Calculated properties

beta-Si3N4 (P63/m), N on Si's site, charge +2, spin 1/2, about Cs symmetry, nucleus: N with 2 Si at 1.72 Å, with the most spin
functional: r²SCAN on HSE06 geometries
quadrupole coupling eQVzz/h of ¹⁴N: 5.01 MHz
net spin on the atom (in its Voronoi cell): 0.762 electrons

wurtzite AlN, vacancy–hydrogen complex (V_Al–H_i), charge -1, spin 1/2, about Cs symmetry, nucleus: N with 3 Al at 1.80 to 1.82 Å, 3.36 Å from the atom with the most spin, mean of 2 alike
functional: DD-PBE0 on HSE06 geometries
remark: the sign means little, as η is near 1
quadrupole coupling eQVzz/h of ¹⁴N: -0.47 MHz

sinoite (Si2N2O), oxygen vacancy, charge +1, spin 1/2, about Cs symmetry, nucleus: N with 3 Si at 1.70 to 1.75 Å, 1.7 Å from the atom with the most spin, mean of 2 alike
functional: r²SCAN on HSE06 geometries
remark: this charge is never the stable one
quadrupole coupling eQVzz/h of ¹⁴N: -2.17 MHz
net spin on the atom (in its Voronoi cell): 0.052 electrons

wurtzite GaN (P63mc), Fe on Ga's site next to interstitial H, charge +1, spin 5/2, about C3v symmetry, nucleus: N with 1 Fe at 1.91 Å and 3 Ga at 1.95 to 1.99 Å, 1.91 Å from the atom with the most spin, mean of 3 alike
functional: r²SCAN on HSE06 geometries
quadrupole coupling eQVzz/h of ¹⁴N: -0.87 MHz
net spin on the atom (in its Voronoi cell): 0.221 electrons